Formula, Symmetry, System, Theory, Remark, Result
Hf2SnGeO8, #10, "neutral hydrogen interstitial, 24-site supercell", GGA-PBEsol, -, calculated largest energy gap near the Fermi level 2.124 eV; calculated HOMO-LUMO gap 0.000 eV
Y6S3Te5Se, #8, -, evGW0@r2SCAN, -, calculated Eg 2.28 eV
TiSi(100), #65, 9.0-Å-thick slab, r²SCAN, -, density of states within about 0.2 eV of the Fermi energy 0.733 states/eV per atom
NbRh2Cu, #123, "neutral boron interstitial, 32-atom supercell, referenced to the pure elements", HSE, doubtful: it includes the strain energy of another functional's geometry, ΔEf 1.08 eV
Cu2GeO3(010), #9, 10.6-Å-thick slab, HISS, -, valence band maximum below the vacuum level 7.17 eV
Ni2SnSb, -, "(010) slab, ~10 Å thick, indexed on the ordered crystal's axes", GGA-PBEsol, -, unit-cell parameter a 5.016 angstrom; cell length b 7.884 angstrom; average nearest-neighbour interatomic distance 2.523 angstrom; z_max − z_min of the atomic positions 8.856 angstrom
BaAg2GeS4, I222, "(001) surface, 15.9 Å film", r²SCAN, -, E_vac − E_CBM 3.55 eV
Mn5Si3-type Y5Si3, -, "lutetium atom occupying an yttrium lattice site (15-fold site), substitution level 1/20", r²SCAN, -, energy of substitution 0.14 eV
Pt2Si3, #194, -, r²SCAN, -, density of states within about 0.4 eV of the Fermi energy 0.253 states/eV per atom
rock-salt YSe(001), -, 8.5-Å-thick slab, WC, doubtful: it includes the strain energy of another functional's geometry, γ_surf 0.54 J/m²
In5Ga2As2Sb5, #160, "neutral antimony-site vacancy (site 1 of 5), 42-site supercell", r²SCAN, -, density of states within about 0.4 eV of the Fermi energy 0.101 states/eV per atom
Ga2AlP2Sb, #8, -, GW (G0W0@r2SCAN), -, calculated Eg^dir 1.489 eV
NbVB(100), #139, 8.2-Å-thick slab, r2SCAN+D3(BJ), -, density of states within about 0.2 eV of the Fermi energy 0.700 states/eV per atom
VB3, R-3m, -, PET-MAD-S 1.6 (machine-learned potential), -, mean atomic volume 7.8 Å3/atom
K2TlCl3(001), #71, 13.3-Å-thick slab, HSE, -, E_vac − E_CBM 1.02 eV
MoNi7, Fm-3m, "neutral Mo vacancy, 32-atom cell, Ni-rich", GGA-PBEsol, -, ΔEf 0.95 eV
Ag3Cu4(100), #139, 4.2-Å-thick slab, HSE, -, density of states within about 0.2 eV of the Fermi energy 0.239 states/eV per atom
Sc5SnBi4(110), #87, 6.6-Å-thick slab, r²SCAN, -, density of states within about 0.2 eV of the Fermi energy 0.562 states/eV per atom
CrRh, #65, -, r²SCAN, -, mean atomic volume 12.6 Å3/atom
Ba2LaTaO6, R-3, -, HISS, -, calculated largest energy gap near the Fermi level 5.946 eV; calculated HOMO-LUMO gap 5.946 eV
La3Ru2, #167, "neutral argon interstitial, La-rich environment, 30 atoms per supercell", r²SCAN, "doubtful: the cells may differ in a second way, such as a distortion that only some of them made, so their differences needn't come from the stated change", ΔEf 1.94 eV
Cs2TeCl4Br2(101), #139, 12.2-Å-thick slab, rev-vdW-DF2, -, valence band maximum below the vacuum level 6.28 eV
Ti8C6SbAs, #10, -, SCAN+rVV10, -, mean atomic volume 12.1 Å3/atom
TiIrGe, P-62c, "neutral Ge-on-Ir antisite (10-fold site), 36-atom cell", GGA-PBEsol, -, density of states within about 0.4 eV of the Fermi energy 0.519 states/eV per atom